DFT results

Ag2PdO2 (100) surface (No. 71), slab thickness = 9.2 Å
functional: LAK
remark: doubtful: it includes the strain energy of another functional's geometry
surface energy σ: 1.24 J/m2

stishovite (silica) (No. 136), (110)-oriented surface, slab thickness = 8.9 Å
functional: rigid-ion Morse (force field)
surface energy σ: 1.99 J/m2
lab value: SiO2 (amorphous): mean surface energy = 0.27 J/m² (surface enthalpy)

Hf3C2N (C2/m), (100) surface, 13.7 Å film
functional: r²SCAN+rVV10
remark: doubtful: it includes the strain energy of another functional's geometry
surface energy σ: 1.99 J/m2

ordered Ba0.5Sr0.5Hf0.5Zr0.5O3 (100) surface (No. 82), slab thickness = 5.9 Å
functional: revTPSS
remark: doubtful: it includes the strain energy of another functional's geometry
surface energy σ: 1.04 J/m2

IrPd3 (010) surface (No. 11), slab thickness = 3.9 Å
functional: DFT-PBEsol
surface energy σ: 2.18 J/m2

MnP-type nickel monosilicide (001) surface, slab thickness = 5.6 Å
functional: DFT-PBEsol
surface energy σ: 2.16 J/m2

Nb2W3Mo2 (100) surface (No. 12), slab thickness = 9.9 Å
functional: DFT-PBEsol
remark: doubtful: it includes the strain energy of another functional's geometry
surface energy σ: 3.38 J/m2

galena (lead sulfide) (No. 225), (110)-oriented surface, slab thickness = 12.5 Å
functional: DFT-PBE
remark: doubtful: it includes the strain energy of another functional's geometry
surface energy σ: 0.30 J/m2

KTl2Bi (110) surface (No. 225), slab thickness = 11.5 Å
functional: DFT-PBE
surface energy σ: 0.22 J/m2

ZrTi2N3 (10-10) surface (No. 164), slab thickness = 8.0 Å
functional: DFT-PBEsol
surface energy σ: 2.93 J/m2

WMoN (11-20) surface (No. 160), slab thickness = 7.2 Å
functional: DFT-PBEsol
surface energy σ: 3.18 J/m2

rutile-type tungsten dioxide (100) surface, slab thickness = 12.5 Å
functional: revPBE
remark: doubtful: it includes the strain energy of another functional's geometry
surface energy σ: 1.39 J/m2